DFT results

According to r2SCAN meta-GGA, Ta solute in Al at 650 K has a volume added per dissolved atom of 1.89 Å³.